Relaxed structures from a DFT study of Zr at the coincidence interface of Ir(111) with β-Si3N4(0001)

They can include metastable forms and reference structures, such as a clean host or a free molecule. Learned potentials proposed many of the starting structures, and made any amorphous part.

A periodic cell (Ir124N96Si72Zr), relaxed in r2SCAN with the first 67 atoms held:
293
Lattice="13.5935 0 0 -6.7967 11.7723 0 -0.6622 -0.2067 22.9038" pbc="T T T"
Ir -0.175 1.789 1.442
Ir 5.171 1.795 1.435
Ir 10.735 1.868 1.389
Ir 0.954 4.197 1.37
Ir -2.969 6.338 1.383
Ir -3.002 11.196 1.44
Ir -0.253 11.193 1.434
Ir 9.219 4.051 1.47
Ir 7.773 6.46 1.53
Ir -0.32 6.565 1.455
Ir 2.485 6.605 1.521
Ir 5.256 11.116 1.526
Ir -1.621 4.132 1.635
Ir 3.691 4.161 1.587
Ir 6.486 4.155 1.584
Ir -4.312 8.729 1.578
Ir 1.13 8.877 1.57
Ir 3.842 8.855 1.643
Ir -5.702 11.151 1.582
Ir 2.544 11.29 1.57
Ir 2.469 1.737 1.694
Ir 7.839 1.787 1.68
Ir 5.148 6.513 1.658
Ir 6.515 8.815 1.656
Ir -1.596 8.893 1.679
Si 2.797 -0.15 20.997
N 4.523 0.003 20.964
N 11.264 1.145 21
N 2.027 1.412 20.97
N 6.979 1.462 20.963
Si 5.244 1.575 20.997
N 0.154 5.288 21.009
N 8.917 5.367 21.014
N -2.249 8.92 20.965
N 1.953 9.21 21.017
N 6.962 9.413 21.047
Si -1.275 10.36 20.984
Si -1.239 2.528 21.108
Si 9.57 3.732 21.108
N 4.636 4.958 21.062
Si -1.589 5.54 21.111
Si 5.614 6.447 21.135
Si 2.742 7.613 21.112
Si 5.185 9.518 21.121
N -2.284 3.933 21.216
N 4.514 7.858 21.194
N 8.872 -0.081 22.366
Si 10.645 0.282 22.378
Si 7.887 1.444 22.43
Si 1.595 2.211 22.436
N 4.719 2.359 22.413
N 2.426 3.825 22.381
Si 4.23 4.003 22.446
Si 1.222 5.179 22.379
Si 8.481 6.345 22.387
N 6.786 6.453 22.375
N 2.162 6.594 22.355
N -4.546 8.063 22.375
Si -2.733 8.147 22.429
Si -5.604 9.538 22.435
Si 1.342 10.043 22.408
N -0.333 10.408 22.403
N 4.593 10.528 22.363
N -4.419 10.777 22.409
N -0.151 2.511 22.5
N 9.013 2.805 22.5
N -2.12 6.487 22.5
Ir 11.978 1.025 3.636
Ir 1.071 5.692 3.631
Ir 9.274 5.686 3.649
Ir 3.862 0.971 3.741
Ir 6.497 0.969 3.745
Ir 5.147 3.343 3.748
Ir 1.106 10.443 3.734
Ir -1.623 10.463 3.741
Ir 1.07 0.988 3.792
Ir 9.274 1.033 3.809
Ir 2.428 3.342 3.828
Ir -0.265 3.351 3.805
Ir 7.901 3.366 3.79
Ir 10.616 3.362 3.803
Ir -1.615 5.699 3.79
Ir 3.772 5.708 3.785
Ir 6.527 5.683 3.791
Ir -2.968 8.03 3.81
Ir -0.252 8.047 3.783
Ir 7.904 8.024 3.767
Ir 2.432 8.071 3.774
Ir 5.166 8.059 3.823
Ir -4.328 10.387 3.756
Ir 3.83 10.443 3.777
Ir 6.544 10.421 3.797
Ir 7.901 0.219 5.94
Ir -0.281 0.199 6.011
Ir 2.434 0.211 5.97
Ir 5.164 0.21 5.993
Ir 10.628 0.203 5.986
Ir -1.633 2.537 5.97
Ir 1.079 2.546 6
Ir 3.808 2.554 5.978
Ir 6.543 2.563 5.972
Ir 9.264 2.585 6.009
Ir -2.987 4.936 5.993
Ir -0.245 4.908 5.975
Ir 2.445 4.93 5.973
Ir 5.151 4.899 5.972
Ir 7.887 4.936 5.989
Ir -4.361 7.266 5.955
Ir -1.605 7.258 5.978
Ir 1.115 7.27 5.997
Ir 3.79 7.276 6.017
Ir 6.525 7.265 6.014
Ir -5.7 9.626 5.969
Ir -2.994 9.623 5.957
Ir -0.265 9.623 5.967
Ir 2.457 9.639 5.964
Ir 5.181 9.627 6.02
Ir -2.985 11.17 8.135
Ir 2.47 1.749 8.22
Ir -0.279 1.752 8.242
Ir 5.187 1.779 8.176
Ir 7.908 1.79 8.185
Ir 10.641 1.789 8.217
Ir -1.601 4.139 8.16
Ir 1.095 4.135 8.209
Ir 3.799 4.134 8.181
Ir 6.535 4.129 8.185
Ir 9.26 4.154 8.223
Ir -3.045 6.54 8.196
Ir -0.25 6.51 8.191
Ir 5.15 6.461 8.182
Ir -4.362 8.829 8.223
Ir -1.615 8.81 8.156
Ir 1.078 8.842 8.155
Ir 3.787 8.833 8.199
Ir 6.518 8.844 8.215
Ir -5.714 11.213 8.217
Ir -0.193 11.237 8.15
Ir 2.47 11.196 8.156
Ir 7.895 6.513 8.256
Ir 5.163 11.161 8.322
Ir 2.407 6.49 8.353
Ir -1.722 5.789 10.239
Ir -1.493 10.425 10.176
Ir 9.289 1.002 10.331
Ir 2.481 3.294 10.337
Ir 5.104 7.993 10.328
Ir 3.909 0.914 10.399
Ir 6.708 0.969 10.444
Ir -0.245 3.267 10.41
Ir 5.211 3.285 10.412
Ir 7.934 3.352 10.418
Ir 10.671 3.386 10.432
Ir 6.526 5.673 10.386
Ir -2.978 8.175 10.448
Ir -4.335 10.447 10.352
Ir 1.138 10.374 10.351
Ir 11.899 0.927 10.476
Ir 1.153 1.047 10.481
Ir 0.984 5.593 10.495
Ir 3.798 5.554 10.48
Ir 9.203 5.803 10.503
Ir 7.813 8.101 10.494
Ir 6.575 10.417 10.499
Ir 2.295 7.971 10.649
Ir 3.782 10.342 10.643
Zr -0.371 7.893 11.229
N 2.134 9.642 11.974
Si 5.167 1.86 12.411
Si 9.346 3.755 12.444
N 7.009 9.322 12.361
Si 5.243 9.535 12.435
Si -1.435 10.454 12.441
Si -4.225 11.574 12.442
N 4.305 0.219 12.504
N 11.599 1.076 12.507
N 1.68 1.26 12.495
N 6.791 1.33 12.517
Si -1.172 2.567 12.487
N -2.41 3.841 12.522
N 8.997 5.42 12.526
Si -1.635 5.489 12.503
N 0.117 5.754 12.511
Si 5.798 6.314 12.468
Si 3.248 6.922 12.501
N 4.796 7.832 12.464
N -2.116 8.784 12.477
N 4.26 5.419 12.649
Si 1.561 10.239 13.649
N 9.077 0.063 13.68
N 2.164 3.965 13.731
Si 10.864 0.22 13.78
Si 7.945 1.427 13.778
Si 1.454 2.329 13.809
N -4.547 7.888 13.799
Si -5.58 9.302 13.803
N -0.238 10.34 13.75
N -0.245 2.657 13.947
N 4.686 2.654 13.881
N 8.932 2.882 13.88
Si 3.892 4.213 13.88
Si 1.141 5.419 13.856
Si 8.4 6.264 13.87
N -2.142 6.382 13.922
N 2.258 6.785 13.908
Si -2.8 8.007 13.854
N 4.751 10.362 13.878
N -4.556 10.695 13.898
N 6.646 6.34 13.951
N 2.01 9.332 15.147
N 4.52 0.027 15.21
Si -1.227 10.343 15.243
N 11.325 1.057 15.271
N 2.001 1.468 15.262
N 6.986 1.454 15.266
Si 5.226 1.676 15.261
Si -1.266 2.518 15.33
Si 9.51 3.749 15.303
N -2.32 3.931 15.308
N 4.481 5.017 15.331
N 0.175 5.424 15.315
N 8.835 5.379 15.326
Si -1.599 5.548 15.342
Si 5.563 6.419 15.33
Si 2.748 7.713 15.275
N 4.521 7.865 15.253
N -2.258 8.892 15.279
N 7.006 9.298 15.264
Si 5.25 9.484 15.295
Si -4.055 11.617 15.278
Si 1.534 10.172 16.643
N 9.045 0.018 16.668
Si 10.812 0.199 16.7
Si 7.991 1.45 16.694
Si 1.516 2.331 16.708
N 4.746 2.521 16.718
N 9.019 2.896 16.745
N 2.237 3.959 16.714
Si 1.197 5.404 16.727
Si 8.323 6.241 16.743
N 2.22 6.863 16.72
N -4.551 7.867 16.722
Si -2.786 8.05 16.721
Si -5.596 9.301 16.71
N -0.234 10.326 16.674
N 4.749 10.35 16.73
N -4.567 10.755 16.711
N -0.254 2.496 16.757
Si 4.004 4.138 16.75
N -2.064 6.428 16.77
N 6.551 6.411 16.766
N 4.516 0.013 18.113
N 11.321 1.05 18.148
N 2.006 1.455 18.142
N 7.008 1.462 18.138
Si 5.235 1.637 18.142
N -2.267 8.9 18.147
N 2.015 9.302 18.109
Si -1.232 10.35 18.123
Si -4.051 11.604 18.144
Si -1.245 2.498 18.197
Si 9.54 3.751 18.189
N -2.287 3.935 18.218
N 4.526 4.986 18.191
N 0.205 5.403 18.166
N 8.802 5.365 18.175
Si -1.565 5.558 18.203
Si 5.558 6.434 18.208
Si 2.747 7.683 18.172
N 4.511 7.865 18.195
N 6.999 9.322 18.158
Si 5.228 9.487 18.183
N 9.05 0.004 19.611
Si 10.816 0.198 19.585
Si 8.011 1.45 19.571
Si 1.52 2.322 19.582
N -0.252 2.484 19.637
N 4.746 2.499 19.581
N 9.039 2.9 19.633
N 2.253 3.947 19.64
Si 4.035 4.122 19.625
Si 1.201 5.382 19.597
Si 8.319 6.233 19.607
N -2.048 6.419 19.642
N 6.56 6.434 19.634
N 2.248 6.812 19.605
N -4.56 7.863 19.634
Si -2.786 8.037 19.579
Si -5.607 9.316 19.604
Si 1.523 10.146 19.569
N -0.237 10.335 19.556
N 4.729 10.349 19.615
N -4.555 10.742 19.576

A slab (Ir124N96Si72Zr), relaxed in r2SCAN with the first 67 atoms held:
293
Lattice="13.5935 0 0 -6.7967 11.7723 0 0 0 34.08" pbc="T T F"
N 4.512 0.007 15.265
N 11.263 1.143 15.309
N 2.021 1.412 15.267
N 6.974 1.462 15.267
Si 5.238 1.579 15.294
N 4.63 4.959 15.343
N 0.153 5.286 15.309
N 8.916 5.365 15.309
N -2.256 8.92 15.267
N 1.944 9.202 15.343
N 6.962 9.406 15.343
Si -1.286 10.365 15.294
Si -4.009 11.622 15.294
Si -1.24 2.526 15.41
Si 9.57 3.73 15.41
Si -1.59 5.539 15.41
Si 5.612 6.444 15.424
Si 2.74 7.608 15.424
Si 5.184 9.514 15.424
N 11.308 3.931 15.517
N 4.512 7.856 15.495
Si 10.638 0.276 16.682
Si 7.883 1.437 16.733
Si 1.588 2.211 16.733
N 4.718 2.366 16.71
N 2.419 3.825 16.675
Si 4.221 4.007 16.731
Si 1.216 5.178 16.682
Si 8.479 6.34 16.682
N 6.784 6.451 16.665
N 2.16 6.59 16.665
N -4.545 8.058 16.675
Si -2.731 8.146 16.733
Si 7.99 9.528 16.731
Si 1.325 10.032 16.731
N -0.345 10.422 16.71
N 4.593 10.525 16.665
N -4.431 10.778 16.71
N 2.068 11.683 16.675
N -0.155 2.509 16.801
N 9.012 2.798 16.801
N -2.118 6.487 16.801
Ir 4.514 1.592 18.641
Ir 10.074 1.666 18.585
Ir 0.295 3.995 18.585
Ir 9.963 6.134 18.585
Ir -3.658 10.989 18.641
Ir -0.913 10.986 18.641
Ir -0.835 1.588 18.661
Ir 8.554 3.848 18.661
Ir 7.115 6.255 18.73
Ir -0.98 6.359 18.661
Ir 1.825 6.401 18.73
Ir 4.596 10.91 18.73
Ir 11.308 3.931 18.84
Ir 3.032 3.961 18.783
Ir 5.827 3.951 18.783
Ir 8.624 8.521 18.783
Ir 0.473 8.669 18.783
Ir 7.236 10.947 18.783
Ir 1.879 11.084 18.783
Ir 1.815 1.53 18.889
Ir 7.179 1.582 18.889
Ir 4.49 6.31 18.857
Ir 3.184 8.647 18.857
Ir 5.862 8.61 18.857
Ir -2.255 8.682 18.889
N 4.512 0.007 6.502
N 11.309 3.931 6.52
N 4.512 7.855 6.52
N 11.291 1.085 6.722
N 2.057 1.449 6.714
N 6.989 1.411 6.714
N 4.492 5.014 6.718
N 0.189 5.34 6.722
N 8.852 5.369 6.722
N -2.306 8.932 6.714
N 2.061 9.293 6.718
N 6.983 9.259 6.718
Si 2.811 0.053 6.942
Si 5.403 1.457 6.942
Si -1.474 10.283 6.942
Si 12.12 2.436 6.958
Si 9.608 3.976 6.958
Si -1.395 5.381 6.958
Si 5.325 6.362 6.957
Si 2.812 7.898 6.957
Si 5.399 9.306 6.957
N 9.045 0.006 8.085
Si 10.8 0.193 8.063
Si 8.006 1.432 8.056
Si 1.53 2.321 8.056
N 4.71 2.465 8.14
N 2.246 3.933 8.085
Si 4.002 4.121 8.058
Si 1.207 5.36 8.063
Si 8.326 6.241 8.063
N 9.041 7.854 8.084
Si -2.798 8.04 8.055
Si 8.001 9.28 8.058
Si 1.533 10.165 8.058
N -0.255 10.379 8.139
N -4.513 10.721 8.14
N -0.256 2.537 8.157
N 9.087 2.872 8.157
N -2.091 6.385 8.157
N 6.541 6.458 8.157
N 2.288 6.797 8.158
N 4.707 10.311 8.158
N 4.512 0.007 9.529
N 11.335 1.014 9.582
N 1.974 1.447 9.571
N 7.029 1.485 9.571
Si 5.262 1.638 9.603
Si -1.248 2.468 9.625
Si 9.524 3.765 9.625
N 11.309 3.931 9.559
N 4.535 4.943 9.579
N 0.229 5.412 9.582
N 8.769 5.367 9.581
Si -1.536 5.56 9.625
Si 5.549 6.393 9.625
Si 2.728 7.689 9.625
N 4.512 7.855 9.558
N -2.263 8.861 9.571
N 1.979 9.292 9.579
N 7.023 9.331 9.579
Si 5.26 9.484 9.625
Si -1.247 10.314 9.603
Si -4.072 11.614 9.603
N 9.046 0.005 11.026
Si 10.808 0.187 11.016
Si 8.009 1.441 11.006
Si 1.522 2.318 11.005
N -0.25 2.49 11.048
N 4.749 2.501 11.02
N 9.043 2.89 11.048
N 2.247 3.935 11.026
Si 4.01 4.12 11.016
Si 1.208 5.37 11.016
Si 8.316 6.237 11.016
N -2.053 6.414 11.048
N 6.546 6.411 11.047
N 2.244 6.816 11.047
N 9.04 7.854 11.026
Si -2.792 8.035 11.005
Si 7.998 9.288 11.016
Si 1.528 10.158 11.016
N -0.244 10.328 11.02
N 4.746 10.339 11.047
N -4.563 10.738 11.02
N 4.512 0.007 12.428
N 2 1.443 12.445
N 7.012 1.465 12.445
N -2.272 8.886 12.445
N 11.325 1.043 12.459
Si 5.238 1.629 12.451
Si -1.246 2.492 12.494
Si 9.543 3.751 12.494
N 11.309 3.931 12.508
N 4.529 4.974 12.465
N 0.208 5.39 12.459
N 8.799 5.361 12.459
Si -1.558 5.55 12.494
Si 5.557 6.423 12.495
Si 2.749 7.667 12.495
N 4.512 7.855 12.501
N 2.008 9.281 12.465
N 6.999 9.311 12.465
Si 5.23 9.476 12.495
Si -1.244 10.34 12.451
Si -4.052 11.598 12.451
Si 10.815 0.194 13.895
Si 8.011 1.446 13.879
Si 1.517 2.318 13.879
N -0.255 2.484 13.935
N 4.743 2.499 13.879
N 9.041 2.897 13.935
N 2.251 3.941 13.936
Si 4.031 4.121 13.905
Si 1.199 5.372 13.895
Si 8.319 6.228 13.895
N -2.047 6.413 13.935
N 6.559 6.426 13.922
N 2.25 6.797 13.922
N 9.033 7.855 13.936
Si -2.789 8.03 13.879
Si 7.987 9.306 13.905
Si 1.518 10.139 13.905
N -0.243 10.334 13.878
N 4.727 10.344 13.922
N -4.558 10.734 13.878
N 2.252 11.771 13.936
Ir 11.316 0.817 20.842
Ir 0.402 5.488 20.844
Ir 8.612 5.475 20.841
Ir 3.198 0.766 20.949
Ir 0.424 0.786 20.994
Ir 5.829 0.759 20.95
Ir 8.6 0.819 21.02
Ir -0.932 3.14 21.005
Ir 1.764 3.138 21.017
Ir 4.487 3.135 20.956
Ir 9.945 3.148 21
Ir 7.235 3.154 20.996
Ir -2.28 5.501 21.004
Ir 3.109 5.493 20.968
Ir 5.865 5.464 20.984
Ir -3.621 7.82 21.021
Ir -0.921 7.84 21.009
Ir 4.51 7.848 21.016
Ir 7.25 7.813 20.967
Ir 1.766 7.867 20.984
Ir -4.984 10.182 20.956
Ir 0.438 10.229 20.955
Ir 3.17 10.24 20.973
Ir 5.898 10.217 20.984
Ir -2.283 10.255 20.954
Ir 1.788 0.002 23.19
Ir 7.227 0.002 23.182
Ir 9.958 0.003 23.182
Ir 0.423 2.348 23.197
Ir 3.148 2.352 23.179
Ir 5.869 2.362 23.197
Ir 8.591 2.371 23.203
Ir 11.301 2.35 23.182
Ir -0.916 4.702 23.166
Ir 1.79 4.726 23.191
Ir 4.499 4.707 23.186
Ir 7.222 4.725 23.195
Ir 9.952 4.724 23.187
Ir -2.269 7.063 23.222
Ir 0.444 7.071 23.215
Ir 3.136 7.078 23.194
Ir 5.869 7.055 23.19
Ir 8.586 7.064 23.191
Ir -3.65 9.427 23.158
Ir -0.919 9.414 23.216
Ir 1.807 9.443 23.163
Ir 4.527 9.426 23.188
Ir 7.239 9.414 23.18
Ir -2.281 11.768 23.22
Ir 5.867 11.764 23.19
Ir 1.787 1.567 25.401
Ir 4.504 1.567 25.388
Ir 7.227 1.574 25.408
Ir 9.955 1.578 25.383
Ir 12.665 1.574 25.399
Ir 0.419 3.924 25.376
Ir 3.14 3.926 25.39
Ir 5.87 3.928 25.401
Ir 8.59 3.933 25.399
Ir 11.315 3.923 25.387
Ir -3.629 6.285 25.411
Ir 1.774 6.289 25.424
Ir 4.508 6.284 25.396
Ir 7.235 6.279 25.399
Ir 3.152 8.646 25.385
Ir 5.873 8.639 25.389
Ir 8.595 8.635 25.381
Ir -3.648 10.979 25.376
Ir -0.925 10.98 25.412
Ir 1.805 10.995 25.38
Ir 4.511 10.996 25.4
Ir 7.231 10.988 25.397
Ir -0.923 6.296 25.47
Ir -2.267 8.626 25.475
Ir 0.42 8.628 25.463
Ir 0.431 0.781 27.573
Ir 3.133 0.81 27.578
Ir 5.868 0.788 27.581
Ir 8.611 0.819 27.575
Ir 11.308 0.782 27.566
Ir 1.803 3.108 27.575
Ir 4.52 3.15 27.554
Ir 7.218 3.147 27.573
Ir 9.939 3.115 27.579
Ir -0.931 3.158 27.568
Ir -2.345 5.446 27.583
Ir 0.493 5.451 27.583
Ir 3.151 5.496 27.573
Ir 5.869 5.484 27.571
Ir 8.586 5.497 27.58
Ir -3.711 7.824 27.581
Ir 1.858 7.828 27.582
Ir 7.192 7.849 27.571
Ir 4.548 7.854 27.579
Ir -4.997 10.199 27.554
Ir 3.146 10.201 27.561
Ir 5.875 10.212 27.566
Ir -2.296 10.274 27.586
Ir 0.449 10.273 27.568
Zr -0.926 7.854 27.899

A slab (Ir124N96Si72Zr), relaxed in r2SCAN with the first 67 atoms held:
293
Lattice="13.5935 0 0 -6.7967 11.7723 0 0 0 34.08" pbc="T T F"
N 4.512 0.007 15.265
N 11.263 1.143 15.309
N 2.021 1.412 15.267
N 6.974 1.462 15.267
Si 5.238 1.579 15.294
N 4.63 4.959 15.343
N 0.153 5.286 15.309
N 8.916 5.365 15.309
N -2.256 8.92 15.267
N 1.944 9.202 15.343
N 6.962 9.406 15.343
Si -1.286 10.365 15.294
Si -4.009 11.622 15.294
Si -1.24 2.526 15.41
Si 9.57 3.73 15.41
Si -1.59 5.539 15.41
Si 5.612 6.444 15.424
Si 2.74 7.608 15.424
Si 5.184 9.514 15.424
N 11.308 3.931 15.517
N 4.512 7.856 15.495
Si 10.638 0.276 16.682
Si 7.883 1.437 16.733
Si 1.588 2.211 16.733
N 4.718 2.366 16.71
N 2.419 3.825 16.675
Si 4.221 4.007 16.731
Si 1.216 5.178 16.682
Si 8.479 6.34 16.682
N 6.784 6.451 16.665
N 2.16 6.59 16.665
N -4.545 8.058 16.675
Si -2.731 8.146 16.733
Si 7.99 9.528 16.731
Si 1.325 10.032 16.731
N -0.345 10.422 16.71
N 4.593 10.525 16.665
N -4.431 10.778 16.71
N 2.068 11.683 16.675
N -0.155 2.509 16.801
N 9.012 2.798 16.801
N -2.118 6.487 16.801
Ir 4.514 1.592 18.641
Ir 10.074 1.666 18.585
Ir 0.295 3.995 18.585
Ir 9.963 6.134 18.585
Ir -3.658 10.989 18.641
Ir -0.913 10.986 18.641
Ir -0.835 1.588 18.661
Ir 8.554 3.848 18.661
Ir 7.115 6.255 18.73
Ir -0.98 6.359 18.661
Ir 1.825 6.401 18.73
Ir 4.596 10.91 18.73
Ir 11.308 3.931 18.84
Ir 3.032 3.961 18.783
Ir 5.827 3.951 18.783
Ir 8.624 8.521 18.783
Ir 0.473 8.669 18.783
Ir 7.236 10.947 18.783
Ir 1.879 11.084 18.783
Ir 1.815 1.53 18.889
Ir 7.179 1.582 18.889
Ir 4.49 6.31 18.857
Ir 3.184 8.647 18.857
Ir 5.862 8.61 18.857
Ir -2.255 8.682 18.889
N 4.512 0.007 6.502
N 11.309 3.931 6.52
N 4.512 7.856 6.52
N 11.292 1.085 6.722
N 2.057 1.449 6.714
N 6.988 1.412 6.714
N 4.493 5.014 6.718
N 0.188 5.34 6.722
N 8.852 5.369 6.722
N -2.306 8.933 6.714
N 2.061 9.293 6.718
N 6.983 9.259 6.718
Si 2.811 0.053 6.942
Si 5.403 1.457 6.942
Si -1.474 10.283 6.942
Si 12.12 2.436 6.958
Si 9.609 3.976 6.958
Si -1.396 5.381 6.958
Si 5.325 6.362 6.957
Si 2.812 7.898 6.957
Si 5.399 9.306 6.957
N 9.045 0.006 8.084
Si 10.8 0.193 8.063
Si 8.006 1.433 8.056
Si 1.53 2.321 8.056
N 4.709 2.466 8.14
N 2.246 3.933 8.084
Si 4.002 4.121 8.058
Si 1.207 5.36 8.063
Si 8.326 6.241 8.063
N 9.041 7.854 8.084
Si -2.798 8.041 8.056
Si 8.001 9.281 8.058
Si 1.533 10.165 8.058
N -0.255 10.379 8.139
N -4.512 10.721 8.14
N -0.256 2.537 8.157
N 9.087 2.872 8.157
N -2.092 6.385 8.157
N 6.541 6.459 8.158
N 2.288 6.797 8.158
N 4.707 10.311 8.158
N 4.512 0.007 9.529
N 11.335 1.014 9.582
N 1.974 1.447 9.571
N 7.028 1.486 9.571
Si 5.262 1.638 9.603
Si -1.248 2.469 9.625
Si 9.524 3.765 9.625
N 11.309 3.931 9.56
N 4.535 4.943 9.579
N 0.229 5.412 9.582
N 8.769 5.367 9.582
Si -1.536 5.561 9.625
Si 5.549 6.394 9.625
Si 2.728 7.689 9.625
N 4.512 7.856 9.559
N -2.263 8.861 9.571
N 1.979 9.292 9.579
N 7.023 9.331 9.579
Si 5.26 9.484 9.625
Si -1.247 10.314 9.603
Si -4.072 11.614 9.603
N 9.046 0.005 11.026
Si 10.808 0.187 11.016
Si 8.009 1.441 11.005
Si 1.522 2.319 11.005
N -0.25 2.49 11.048
N 4.749 2.501 11.02
N 9.043 2.89 11.048
N 2.247 3.935 11.026
Si 4.01 4.12 11.016
Si 1.208 5.37 11.016
Si 8.316 6.237 11.016
N -2.054 6.414 11.048
N 6.546 6.411 11.047
N 2.244 6.816 11.047
N 9.039 7.854 11.026
Si -2.792 8.035 11.005
Si 7.998 9.288 11.016
Si 1.528 10.158 11.016
N -0.244 10.328 11.02
N 4.746 10.34 11.047
N -4.563 10.738 11.02
N 4.512 0.007 12.428
N 2 1.443 12.445
N 7.012 1.465 12.445
N -2.272 8.886 12.445
N 11.325 1.044 12.459
Si 5.238 1.629 12.451
Si -1.246 2.492 12.494
Si 9.543 3.751 12.494
N 11.309 3.931 12.508
N 4.529 4.974 12.465
N 0.208 5.39 12.459
N 8.799 5.361 12.459
Si -1.558 5.551 12.494
Si 5.557 6.423 12.495
Si 2.749 7.667 12.495
N 4.512 7.856 12.501
N 2.008 9.281 12.465
N 6.999 9.311 12.465
Si 5.23 9.477 12.495
Si -1.243 10.34 12.451
Si -4.052 11.598 12.451
Si 10.815 0.194 13.895
Si 8.011 1.446 13.879
Si 1.517 2.318 13.879
N -0.255 2.485 13.935
N 4.743 2.499 13.879
N 9.041 2.897 13.935
N 2.251 3.941 13.936
Si 4.031 4.121 13.905
Si 1.199 5.372 13.895
Si 8.319 6.228 13.895
N -2.047 6.413 13.935
N 6.559 6.425 13.922
N 2.25 6.797 13.922
N 9.033 7.855 13.936
Si -2.789 8.03 13.879
Si 7.987 9.306 13.905
Si 1.518 10.139 13.905
N -0.243 10.334 13.878
N 4.727 10.344 13.922
N -4.558 10.734 13.878
N 2.252 11.771 13.935
Ir 11.318 0.819 20.846
Ir 0.405 5.488 20.844
Ir 8.611 5.475 20.845
Ir -4.998 10.193 20.933
Ir 0.462 10.243 20.937
Ir 0.421 0.785 20.996
Ir 3.2 0.763 20.953
Ir 5.829 0.76 20.955
Ir 8.605 0.818 21.023
Ir -0.928 3.136 21.006
Ir 1.762 3.137 21.019
Ir 4.487 3.136 20.957
Ir 9.947 3.147 21.006
Ir 7.24 3.153 20.995
Ir -2.278 5.484 20.983
Ir 3.114 5.492 20.971
Ir 5.865 5.465 20.985
Ir -3.623 7.823 21.02
Ir -0.919 7.839 21
Ir 7.253 7.816 20.972
Ir 1.771 7.87 20.985
Ir 4.513 7.852 21.018
Ir 3.174 10.244 20.972
Ir 5.898 10.216 20.987
Ir -2.285 10.254 20.957
Ir 1.793 -0.001 23.204
Ir 7.231 0.008 23.186
Ir 0.422 2.347 23.199
Ir 3.151 2.352 23.18
Ir 5.87 2.361 23.198
Ir 8.594 2.369 23.202
Ir 11.305 2.355 23.187
Ir -0.914 4.711 23.192
Ir 1.794 4.724 23.189
Ir 4.501 4.705 23.189
Ir 7.223 4.726 23.196
Ir 9.947 4.72 23.193
Ir -2.271 7.045 23.194
Ir 0.443 7.075 23.209
Ir 3.142 7.075 23.194
Ir 5.872 7.053 23.194
Ir 8.59 7.067 23.201
Ir -3.654 9.425 23.16
Ir -0.907 9.426 23.185
Ir 1.797 9.434 23.194
Ir 4.526 9.428 23.189
Ir 7.241 9.412 23.194
Ir -2.281 11.764 23.229
Ir 3.158 11.77 23.191
Ir 5.871 11.761 23.196
Ir 1.772 1.6 25.411
Ir 4.507 1.57 25.391
Ir 7.249 1.608 25.412
Ir 9.961 1.576 25.392
Ir 12.66 1.567 25.402
Ir 0.445 3.898 25.389
Ir 3.148 3.928 25.397
Ir 5.868 3.93 25.404
Ir 8.574 3.903 25.403
Ir 11.31 3.924 25.409
Ir -0.906 6.256 25.422
Ir 1.791 6.282 25.407
Ir 4.512 6.277 25.405
Ir 7.235 6.279 25.406
Ir 9.941 6.255 25.41
Ir 0.466 8.638 25.418
Ir 3.194 8.639 25.402
Ir 5.837 8.635 25.404
Ir 8.571 8.631 25.41
Ir -3.655 11.006 25.406
Ir -0.904 11.018 25.404
Ir 1.803 11.002 25.4
Ir 4.515 11.003 25.406
Ir 7.227 10.991 25.405
Zr -2.279 8.639 25.496
Ir 0.435 0.784 27.585
Ir 3.148 0.803 27.574
Ir 5.88 0.803 27.576
Ir 8.593 0.793 27.578
Ir 11.306 0.788 27.58
Ir -0.927 3.144 27.578
Ir 1.795 3.142 27.585
Ir 4.514 3.142 27.566
Ir 7.223 3.147 27.593
Ir 9.955 3.143 27.579
Ir -2.283 5.506 27.587
Ir 0.451 5.479 27.578
Ir 3.148 5.497 27.576
Ir 5.876 5.493 27.582
Ir 8.583 5.484 27.577
Ir 1.814 7.848 27.579
Ir 4.514 7.845 27.591
Ir 7.212 7.846 27.571
Ir -4.99 10.199 27.576
Ir 0.426 10.2 27.575
Ir 3.156 10.209 27.572
Ir 5.878 10.211 27.578
Ir -3.657 7.838 27.652
Ir -0.908 7.844 27.654
Ir -2.283 10.225 27.654
